DFT results

O interstitial near the o-Hf0.5Zr0.5O2(100)/a-SiO2 interface, 0.8 Å into the amorphous SiO2 from interface 2, bonded to 1 O + 1 Si at charge +2, bonded to 1 Hf + 2 Si at charge -2 by hybrid DFT (HSE06) (remark: one site in one model; a metastable level; this method missed its lab check; includes rebonding) => optical charge transition level from -1 to 0 with respect to the VBM of orthorhombic-phase Hf0.5Zr0.5O2, positive upward 0.31 eV, reorganisation energy released in charge state 0 after vertical charge transition from -1 3.05 eV, ΔQ (0/-1) 5.7 amu^½ Å